Calculated properties

Compound; System; Method; Remark; Result
gaseous Hf(OMe)4(OMe2); name: (dimethyl ether)tetramethoxohafnium; binary-encounter-Bethe (BEB) theory on G0W0 levels//ωB97X-D3(BJ); not checked against measurements; "maximum total electron-impact ionization cross section 32.9 Å²; electron impact energy at maximum σ_ion 80 eV"
gaseous TeH(SiH3); name: hydrido(silyl)tellurium; binary-encounter-Bethe (BEB) theory on Hartree-Fock orbitals with an ωB97M-V threshold; this method missed its lab check; maximum total electron-impact ionization cross section 10.2 Å²
gaseous Ge(allyl)Cl3; name: (allyl)trichlorogermane; binary-encounter-Bethe (BEB) theory on G0W0 levels//ωB97X-D3(BJ); this method missed its lab check; maximum total electron-impact ionization cross section 20.9 Å²
gaseous SnMeCl; name: chloro(methyl)tin; binary-encounter-Bethe (BEB) theory on G0W0 levels//ωB97X-D3(BJ); this method missed its lab check; maximum total electron-impact ionization cross section 11.5 Å²
gaseous In(OMe)2; name: dimethoxoindium; binary-encounter-Bethe (BEB) theory on Hartree-Fock orbitals with an ωB97M-V threshold; this method missed its lab check; maximum total electron-impact ionization cross section 12.6 Å²
gaseous CHF2CHF2; name: 1,1,2,2-tetrafluoroethane; binary-encounter-Bethe (BEB) theory on G0W0 levels//ωB97X-D3(BJ); this method missed its lab check; maximum total electron-impact ionization cross section 8.46 Å²
gaseous Sn(SH)2; name: bis(sulfanyl)tin; binary-encounter-Bethe (BEB) theory on G0W0 levels//ωB97X-D3(BJ); this method missed its lab check; maximum total electron-impact ionization cross section 13.5 Å²
gaseous GaH3(NMe3); name: trihydrido(trimethylamine)gallium; binary-encounter-Bethe (BEB) theory on G0W0 levels//ωB97X-D3(BJ); this method missed its lab check; maximum total electron-impact ionization cross section 15.4 Å²